Within GGA-PBE, the (110) face of MoSi2-type Au2Al (space group I4/mmm, no. 139) (4.7 Å slab) is found to have a mean density of states in a window of roughly ±0.2 eV centred on E_F of 0.372 states/eV per atom. Within GGA-PBE, N substituting for C (4-fold site) in SnSi2C3 (space group Imm2) (1 in 15) is found to have a substitution energy E_sub of -0.60 eV. Within GGA-PBE, the (001) face of orthorhombic PtSi (space group Pnma, no. 62) (12.0 Å slab) is found to have an average distance from each atom to its closest neighbor of 2.427 Å, a distance between the top and bottom atomic planes of the slab of 10.98 Å and a minimum interatomic distance of 2.389 Å. An Al_Sn center in ordered Sn0.125Si0.375Ge0.5 (space group P-43m, no. 215) (1 out of 4) was studied in vdW-DF-cx (remark: doubtful: it includes the strain energy of another functional's geometry), where its substitution energy E_sub equals -0.06 eV.